FeCo3S4 (I-42m) by rVV10 (remark: doubtful: the cell and its end members may not have kept one structure) → alloy formation enthalpy from the P4/nmm parent compounds FeS and CoS -20.29 meV atom⁻¹